Relaxed structures from a DFT study of Be on Si's site at the Frank partial of interstitial type in Si (Fd-3m)

They can include metastable forms and reference structures, such as a clean host or a free molecule. Learned potentials proposed many of the starting structures, and made any amorphous part.

The defect in the dipole's cell (BeSi623), relaxed in r2SCAN:
624
Lattice="20.0514 -20.3168 -0.0005 20.2121 20.3168 -0.0013 0 0 15.3992" pbc="T T T"
Si 25.361 -12.387 0.021
Si 18.649 -9.757 0.017
Si 14.119 -9.161 0.002
Si 20.897 -9.008 0.039
Si 14.138 -6.77 0.041
Si 25.584 6.769 0.042
Si 18.801 9.017 0.04
Si 25.583 9.161 0.002
Si 21.05 9.765 0.018
Si 14.334 12.401 0.022
Si 25.374 -10.042 0.059
Si 27.661 -9.513 0.102
Si 27.654 -7.128 0.118
Si 20.921 -6.659 0.079
Si 29.923 -6.547 0.129
Si 23.199 -5.97 0.1
Si 16.371 -5.896 0.067
Si 23.244 -3.598 0.139
Si 16.385 -3.516 0.118
Si 11.8 -2.816 0.119
Si 18.663 -2.735 0.128
Si 21.055 2.752 0.128
Be 27.896 2.823 0.123
Si 23.34 3.516 0.117
Si 16.455 3.603 0.14
Si 23.345 5.899 0.067
Si 16.499 5.979 0.1
Si 9.776 6.562 0.132
Si 18.779 6.665 0.079
Si 12.043 7.142 0.119
Si 12.037 9.526 0.102
Si 14.323 10.056 0.059
Si 29.929 -4.146 0.175
Si 25.523 -2.881 0.167
Si 18.716 -0.363 0.192
Si 20.992 0.379 0.192
Si 14.168 2.895 0.168
Si 9.758 4.163 0.177
Si 25.551 -0.473 0.281
Si 14.176 0.473 0.279
Si 11.916 -0.296 0.425
Si 27.766 0.411 0.43
Si 8.298 -1.345 1.471
Si 31.354 1.383 1.462
Si 6.011 -1.14 1.596
Si 33.641 1.166 1.605
Si 35.82 -1.941 1.739
Si 33.709 -1.101 1.655
Si 5.953 1.124 1.658
Si 3.843 1.957 1.74
Si 37.801 1.983 1.734
Si 22.08 18.348 1.731
Si 19.931 19.159 1.749
Si 19.738 -19.145 1.752
Si 17.558 -15.992 1.833
Si 6.384 -4.774 1.839
Si 8.502 -3.642 1.838
Si 31.154 3.691 1.781
Si 33.292 4.784 1.832
Si 22.128 16.006 1.834
Si 24.117 -16.058 1.869
Si 19.754 -15.201 1.853
Si 13.084 -13.205 1.862
Si 26.442 -13.248 1.945
Si 19.754 -12.869 1.896
Si 15.264 -12.229 1.885
Si 21.99 -12.141 1.919
Si 15.275 -9.872 1.924
Si 10.807 -9.582 1.887
Si 17.503 -9.015 1.946
Si 10.859 -7.199 1.887
Si 33.324 -4.728 1.899
Si 35.621 -4.245 1.87
Si 26.792 3.552 1.919
Si 6.363 4.742 1.898
Si 28.833 7.191 1.867
Si 22.199 9.022 1.946
Si 28.891 9.576 1.887
Si 24.427 9.881 1.922
Si 17.705 12.152 1.92
Si 24.43 12.238 1.885
Si 19.94 12.88 1.897
Si 26.613 13.215 1.863
Si 13.252 13.261 1.946
Si 19.933 15.212 1.853
Si 28.74 -10.435 2.031
Si 22.011 -9.806 1.961
Si 24.287 -9.178 1.986
Si 30.998 -7.489 2.039
Si 24.308 -6.815 2.021
Si 17.52 -6.654 1.988
Si 26.589 -6.195 2.047
Si 12.979 -6.033 1.969
Si 19.782 -5.878 2.007
Si 12.969 -3.596 2.035
Si 19.816 -3.515 2.049
Si 15.229 -2.736 2.05
Si 19.892 3.526 2.047
Si 19.923 5.89 2.007
Si 26.726 5.994 1.971
Si 13.11 6.208 2.048
Si 22.188 6.66 1.984
Si 15.391 6.826 2.022
Si 8.697 7.499 2.042
Si 15.411 9.189 1.986
Si 17.687 9.816 1.961
Si 10.957 10.446 2.031
Si 26.623 -3.789 2.079
Si 28.903 -3.141 2.141
Si 22.103 -2.783 2.066
Si 22.135 -0.407 2.123
Si 17.573 0.422 2.123
Si 17.602 2.799 2.067
Si 24.512 2.758 2.053
Si 10.793 3.156 2.136
Si 13.073 3.8 2.083
Si 15.307 -0.34 2.177
Si 24.399 0.358 2.162
Si 28.781 -0.708 2.38
Si 10.877 0.717 2.425
Si 8.825 -0.074 3.333
Si 30.829 0.095 3.319
Si 5.032 -1.93 3.543
Si 34.637 1.946 3.545
Si 32.51 -1.569 3.576
Si 2.876 -1.16 3.646
Si 36.793 1.176 3.649
Si 7.154 1.594 3.578
Si 20.754 -18.341 3.681
Si 36.828 -1.141 3.661
Si 2.841 1.155 3.665
Si 34.505 4.24 3.745
Si 18.916 18.353 3.678
Si 20.83 -15.998 3.773
Si 23.049 -15.26 3.797
Si 16.464 -15.225 3.764
Si 16.432 -12.903 3.806
Si 23.079 -12.945 3.841
Si 18.644 -12.096 3.825
Si 11.957 -10.234 3.814
Si 9.708 -6.547 3.801
Si 5.18 -4.221 3.753
Si 9.729 -4.154 3.787
Si 32.248 -3.864 3.82
Si 7.444 3.881 3.82
Si 29.952 4.157 3.761
Si 29.983 6.554 3.789
Si 32.117 7.716 3.789
Si 27.741 10.238 3.811
Si 21.051 12.106 3.825
Si 27.787 12.606 3.793
Si 23.263 12.916 3.806
Si 16.615 12.957 3.842
Si 23.223 15.238 3.765
Si 16.64 15.272 3.797
Si 18.857 16.01 3.774
Si 25.36 -12.388 3.871
Si 25.374 -10.043 3.909
Si 18.65 -9.755 3.867
Si 14.116 -9.165 3.851
Si 20.899 -9.006 3.889
Si 14.136 -6.773 3.891
Si 20.924 -6.655 3.928
Si 23.203 -5.965 3.949
Si 16.369 -5.897 3.916
Si 27.861 2.843 3.934
Si 23.338 5.903 3.914
Si 18.779 6.666 3.928
Si 25.574 6.779 3.875
Si 18.801 9.017 3.889
Si 25.58 9.17 3.852
Si 21.05 9.765 3.866
Si 14.323 10.055 3.909
Si 14.334 12.4 3.872
Si 27.661 -9.514 3.953
Si 27.655 -7.13 3.968
Si 29.923 -6.552 3.982
Si 29.931 -4.154 4.025
Si 23.246 -3.59 3.988
Si 16.384 -3.517 3.968
Si 25.532 -2.878 4.014
Si 11.8 -2.816 3.969
Si 18.662 -2.736 3.978
Si 18.714 -0.364 4.041
Si 20.989 0.378 4.038
Si 21.043 2.751 3.979
Si 14.168 2.895 4.017
Si 23.323 3.521 3.954
Si 16.455 3.603 3.989
Si 9.758 4.163 4.027
Si 16.498 5.979 3.95
Si 9.776 6.562 3.982
Si 12.043 7.142 3.969
Si 12.037 9.526 3.953
Si 25.522 -0.458 4.117
Si 14.176 0.473 4.129
Si 11.915 -0.297 4.275
Si 27.784 0.318 4.256
Si 8.298 -1.344 5.32
Si 31.368 1.358 5.309
Si 6.01 -1.14 5.446
Si 33.656 1.16 5.449
Si 33.717 -1.106 5.503
Si 5.953 1.124 5.508
Si 19.74 -19.145 5.602
Si 35.827 -1.943 5.588
Si 3.842 1.957 5.591
Si 37.803 1.982 5.583
Si 22.079 18.348 5.581
Si 19.931 19.159 5.599
Si 24.118 -16.059 5.719
Si 17.56 -15.992 5.683
Si 19.756 -15.201 5.703
Si 13.08 -13.204 5.712
Si 19.755 -12.869 5.746
Si 15.264 -12.23 5.735
Si 10.809 -9.58 5.738
Si 10.859 -7.198 5.737
Si 6.384 -4.774 5.689
Si 33.326 -4.728 5.748
Si 35.623 -4.247 5.719
Si 8.502 -3.642 5.688
Si 31.18 3.66 5.669
Si 6.363 4.741 5.748
Si 33.303 4.784 5.68
Si 28.838 7.202 5.728
Si 28.888 9.585 5.737
Si 24.429 12.241 5.736
Si 19.94 12.88 5.746
Si 26.613 13.215 5.713
Si 19.933 15.212 5.703
Si 22.128 16.006 5.683
Si 26.443 -13.248 5.795
Si 21.99 -12.14 5.769
Si 15.275 -9.873 5.773
Si 22.011 -9.805 5.811
Si 24.287 -9.177 5.836
Si 17.503 -9.015 5.795
Si 17.521 -6.654 5.837
Si 12.979 -6.033 5.819
Si 26.716 6.039 5.814
Si 22.185 6.663 5.833
Si 22.197 9.025 5.796
Si 15.411 9.189 5.836
Si 17.687 9.816 5.811
Si 24.424 9.885 5.772
Si 17.705 12.152 5.77
Si 13.252 13.261 5.796
Si 28.74 -10.436 5.881
Si 30.999 -7.49 5.891
Si 24.309 -6.813 5.871
Si 26.59 -6.194 5.896
Si 19.783 -5.878 5.857
Si 26.623 -3.786 5.93
Si 12.969 -3.596 5.885
Si 19.815 -3.515 5.899
Si 22.103 -2.784 5.916
Si 15.228 -2.736 5.899
Si 17.597 2.799 5.919
Si 24.471 2.751 5.895
Si 19.886 3.527 5.898
Si 26.735 3.601 5.873
Si 13.072 3.799 5.933
Si 19.92 5.89 5.857
Si 13.11 6.207 5.897
Si 15.391 6.826 5.872
Si 8.696 7.499 5.892
Si 10.958 10.445 5.882
Si 28.902 -3.141 5.985
Si 22.129 -0.407 5.971
Si 15.306 -0.34 6.027
Si 17.572 0.422 5.973
Si 24.396 0.354 6.019
Si 10.793 3.156 5.986
Si 28.802 -0.702 6.262
Si 10.877 0.717 6.274
Si 8.825 -0.074 7.183
Si 30.849 0.093 7.18
Si 5.031 -1.93 7.393
Si 32.522 -1.575 7.426
Si 7.153 1.594 7.428
Si 34.637 1.943 7.396
Si 20.754 -18.341 7.532
Si 2.875 -1.161 7.497
Si 36.829 -1.141 7.513
Si 2.841 1.155 7.515
Si 36.794 1.175 7.498
Si 18.917 18.353 7.529
Si 20.832 -15.998 7.623
Si 23.049 -15.26 7.646
Si 16.465 -15.226 7.613
Si 5.18 -4.221 7.603
Si 9.729 -4.154 7.636
Si 29.962 4.161 7.627
Si 34.507 4.237 7.597
Si 29.985 6.556 7.647
Si 32.12 7.716 7.641
Si 27.786 12.608 7.644
Si 23.223 15.24 7.615
Si 16.641 15.271 7.647
Si 18.858 16.01 7.624
Si 16.431 -12.904 7.656
Si 23.08 -12.945 7.691
Si 25.36 -12.388 7.72
Si 18.644 -12.096 7.675
Si 11.957 -10.234 7.665
Si 18.651 -9.755 7.717
Si 14.117 -9.165 7.701
Si 20.899 -9.005 7.739
Si 14.136 -6.773 7.741
Si 9.708 -6.547 7.651
Si 32.249 -3.866 7.669
Si 7.443 3.881 7.67
Si 25.567 6.782 7.739
Si 18.8 9.017 7.74
Si 25.579 9.174 7.701
Si 21.049 9.766 7.717
Si 27.741 10.24 7.664
Si 21.051 12.107 7.676
Si 14.335 12.4 7.721
Si 23.262 12.918 7.656
Si 16.615 12.957 7.692
Si 25.374 -10.043 7.758
Si 27.661 -9.514 7.802
Si 27.655 -7.129 7.818
Si 20.924 -6.655 7.778
Si 29.921 -6.549 7.83
Si 23.203 -5.965 7.799
Si 16.37 -5.897 7.766
Si 23.246 -3.589 7.839
Si 16.384 -3.517 7.817
Si 11.8 -2.816 7.819
Si 18.662 -2.736 7.828
Si 21.039 2.751 7.828
Si 27.887 2.831 7.816
Si 23.32 3.526 7.817
Si 16.452 3.603 7.84
Si 23.331 5.908 7.766
Si 16.498 5.979 7.8
Si 9.777 6.562 7.832
Si 18.778 6.666 7.779
Si 12.043 7.141 7.819
Si 12.038 9.524 7.802
Si 14.323 10.055 7.759
Si 29.932 -4.148 7.877
Si 25.532 -2.88 7.866
Si 18.713 -0.364 7.891
Si 20.989 0.378 7.89
Si 14.166 2.894 7.868
Si 9.758 4.162 7.877
Si 25.517 -0.458 7.976
Si 14.176 0.473 7.979
Si 11.915 -0.296 8.125
Si 27.778 0.311 8.123
Si 8.297 -1.345 9.17
Si 31.372 1.36 9.171
Si 6.01 -1.14 9.296
Si 33.659 1.159 9.303
Si 35.828 -1.943 9.44
Si 33.718 -1.107 9.357
Si 5.953 1.124 9.358
Si 3.842 1.957 9.441
Si 37.801 1.982 9.435
Si 22.079 18.348 9.432
Si 19.738 -19.146 9.453
Si 17.562 -15.993 9.531
Si 6.384 -4.774 9.539
Si 8.502 -3.642 9.538
Si 31.184 3.661 9.536
Si 33.306 4.785 9.532
Si 22.128 16.006 9.534
Si 19.93 19.158 9.45
Si 24.117 -16.059 9.569
Si 19.757 -15.201 9.551
Si 13.082 -13.204 9.565
Si 26.443 -13.249 9.645
Si 19.755 -12.869 9.595
Si 15.264 -12.229 9.584
Si 21.99 -12.14 9.618
Si 15.275 -9.872 9.623
Si 10.809 -9.58 9.589
Si 17.503 -9.015 9.645
Si 10.859 -7.198 9.587
Si 33.326 -4.728 9.599
Si 35.623 -4.247 9.569
Si 6.363 4.741 9.598
Si 28.839 7.202 9.586
Si 22.197 9.025 9.646
Si 28.889 9.585 9.59
Si 24.424 9.885 9.624
Si 17.705 12.152 9.62
Si 24.429 12.241 9.585
Si 19.94 12.881 9.597
Si 26.612 13.216 9.564
Si 13.252 13.261 9.645
Si 19.933 15.212 9.553
Si 28.74 -10.436 9.73
Si 22.012 -9.805 9.66
Si 24.288 -9.177 9.685
Si 30.999 -7.49 9.739
Si 24.309 -6.813 9.721
Si 17.521 -6.654 9.687
Si 26.59 -6.193 9.746
Si 12.979 -6.033 9.669
Si 19.783 -5.878 9.707
Si 12.969 -3.596 9.734
Si 19.816 -3.514 9.749
Si 15.229 -2.736 9.749
Si 26.736 3.604 9.738
Si 19.921 5.89 9.708
Si 26.717 6.041 9.672
Si 13.11 6.207 9.748
Si 22.185 6.662 9.691
Si 15.391 6.826 9.722
Si 8.696 7.499 9.741
Si 15.411 9.189 9.686
Si 17.687 9.816 9.662
Si 10.957 10.446 9.73
Si 26.623 -3.785 9.784
Si 28.903 -3.138 9.837
Si 22.104 -2.783 9.768
Si 22.127 -0.406 9.824
Si 17.573 0.422 9.824
Si 17.598 2.799 9.767
Si 24.472 2.752 9.753
Si 10.792 3.156 9.836
Si 19.887 3.526 9.75
Si 13.072 3.799 9.784
Si 15.306 -0.34 9.876
Si 24.394 0.354 9.878
Si 28.799 -0.7 10.132
Si 10.877 0.717 10.124
Si 8.825 -0.074 11.033
Si 30.846 0.103 11.044
Si 5.031 -1.93 11.243
Si 32.516 -1.571 11.278
Si 2.875 -1.16 11.347
Si 7.154 1.594 11.278
Si 34.633 1.945 11.253
Si 20.753 -18.341 11.382
Si 36.827 -1.141 11.365
Si 2.841 1.155 11.365
Si 36.79 1.175 11.351
Si 34.512 4.24 11.448
Si 18.915 18.353 11.38
Si 20.83 -15.998 11.473
Si 23.048 -15.26 11.496
Si 16.469 -15.225 11.461
Si 16.433 -12.903 11.505
Si 23.079 -12.945 11.54
Si 18.645 -12.095 11.524
Si 11.958 -10.234 11.516
Si 9.708 -6.547 11.501
Si 5.18 -4.221 11.454
Si 9.729 -4.154 11.486
Si 32.247 -3.864 11.519
Si 7.443 3.881 11.52
Si 29.96 4.157 11.491
Si 29.986 6.553 11.506
Si 32.119 7.717 11.493
Si 27.74 10.24 11.516
Si 21.051 12.106 11.526
Si 27.787 12.607 11.494
Si 23.263 12.916 11.507
Si 16.614 12.957 11.542
Si 23.223 15.238 11.465
Si 16.64 15.272 11.498
Si 18.857 16.01 11.474
Si 25.36 -12.388 11.57
Si 25.374 -10.043 11.608
Si 18.651 -9.755 11.567
Si 14.117 -9.164 11.551
Si 20.899 -9.005 11.588
Si 14.136 -6.772 11.591
Si 20.924 -6.654 11.628
Si 23.203 -5.965 11.649
Si 16.37 -5.897 11.616
Si 23.338 5.903 11.619
Si 18.779 6.666 11.631
Si 25.574 6.781 11.603
Si 18.801 9.017 11.59
Si 25.58 9.171 11.551
Si 21.05 9.765 11.569
Si 14.323 10.055 11.609
Si 14.334 12.4 11.571
Si 27.661 -9.514 11.651
Si 27.654 -7.13 11.668
Si 29.923 -6.551 11.677
Si 29.931 -4.152 11.728
Si 23.247 -3.589 11.691
Si 16.384 -3.517 11.667
Si 25.533 -2.877 11.719
Si 11.8 -2.815 11.669
Si 18.662 -2.736 11.678
Si 18.715 -0.364 11.742
Si 20.991 0.379 11.745
Si 21.045 2.751 11.678
Si 14.168 2.895 11.718
Si 27.867 2.851 11.699
Si 23.326 3.522 11.681
Si 16.455 3.603 11.691
Si 9.758 4.163 11.727
Si 16.498 5.979 11.65
Si 9.776 6.562 11.681
Si 12.042 7.142 11.669
Si 12.037 9.526 11.652
Si 25.517 -0.456 11.834
Si 14.176 0.473 11.829
Si 11.916 -0.296 11.974
Si 27.774 0.322 11.99
Si 8.298 -1.345 13.02
Si 31.356 1.381 13.034
Si 6.011 -1.14 13.145
Si 33.711 -1.102 13.209
Si 5.953 1.124 13.208
Si 33.643 1.165 13.157
Si 19.737 -19.146 13.303
Si 35.821 -1.942 13.291
Si 3.843 1.957 13.29
Si 37.8 1.982 13.286
Si 22.079 18.348 13.281
Si 19.93 19.158 13.3
Si 24.117 -16.058 13.419
Si 17.558 -15.992 13.383
Si 19.754 -15.201 13.403
Si 13.085 -13.204 13.415
Si 19.754 -12.869 13.446
Si 15.265 -12.228 13.433
Si 10.808 -9.58 13.439
Si 10.859 -7.198 13.436
Si 6.384 -4.775 13.389
Si 33.324 -4.727 13.449
Si 35.621 -4.246 13.419
Si 8.502 -3.642 13.388
Si 31.174 3.687 13.418
Si 6.363 4.742 13.448
Si 33.303 4.785 13.376
Si 28.835 7.198 13.443
Si 28.891 9.581 13.439
Si 24.43 12.238 13.436
Si 19.94 12.88 13.447
Si 26.613 13.214 13.414
Si 19.933 15.212 13.403
Si 22.128 16.006 13.384
Si 26.442 -13.248 13.494
Si 21.99 -12.141 13.468
Si 15.276 -9.872 13.473
Si 22.011 -9.805 13.51
Si 24.287 -9.177 13.535
Si 17.503 -9.015 13.495
Si 17.521 -6.653 13.537
Si 12.979 -6.032 13.519
Si 26.728 6.004 13.518
Si 22.188 6.66 13.541
Si 22.199 9.023 13.496
Si 15.411 9.189 13.536
Si 17.687 9.816 13.512
Si 24.427 9.881 13.475
Si 17.705 12.152 13.47
Si 13.251 13.261 13.495
Si 28.74 -10.435 13.58
Si 30.998 -7.488 13.589
Si 24.308 -6.814 13.571
Si 26.589 -6.193 13.595
Si 19.783 -5.878 13.557
Si 26.626 -3.787 13.635
Si 12.969 -3.596 13.584
Si 19.817 -3.514 13.599
Si 22.104 -2.782 13.619
Si 15.229 -2.736 13.599
Si 17.602 2.799 13.618
Si 24.52 2.76 13.599
Si 19.892 3.526 13.601
Si 13.072 3.8 13.633
Si 19.924 5.89 13.558
Si 13.11 6.207 13.597
Si 15.391 6.826 13.572
Si 8.696 7.499 13.591
Si 10.957 10.447 13.58
Si 28.907 -3.132 13.681
Si 22.139 -0.405 13.676
Si 15.307 -0.34 13.726
Si 17.574 0.422 13.674
Si 24.404 0.361 13.741
Si 10.793 3.156 13.686
Si 26.803 3.576 13.687
Si 28.763 -0.704 14.009
Si 10.877 0.716 13.974
Si 8.826 -0.074 14.882
Si 30.822 0.101 14.89
Si 5.032 -1.93 15.093
Si 32.504 -1.567 15.127
Si 7.154 1.594 15.127
Si 34.631 1.947 15.101
Si 20.754 -18.341 15.231
Si 2.876 -1.16 15.196
Si 36.826 -1.141 15.214
Si 2.841 1.155 15.214
Si 36.789 1.175 15.2
Si 18.914 18.354 15.229
Si 20.83 -15.998 15.323
Si 23.048 -15.259 15.346
Si 16.462 -15.225 15.313
Si 5.18 -4.221 15.303
Si 9.729 -4.154 15.336
Si 29.839 4.158 15.31
Si 34.502 4.242 15.298
Si 30.012 6.531 15.346
Si 32.119 7.724 15.34
Si 27.787 12.605 15.344
Si 23.223 15.238 15.315
Si 16.639 15.272 15.347
Si 18.857 16.01 15.323
Si 16.431 -12.904 15.356
Si 23.079 -12.944 15.39
Si 18.643 -12.097 15.374
Si 11.963 -10.231 15.364
Si 9.708 -6.548 15.351
Si 32.249 -3.862 15.369
Si 7.443 3.881 15.369
Si 27.741 10.237 15.364
Si 21.051 12.106 15.375
Si 23.264 12.916 15.356
Si 16.614 12.957 15.392
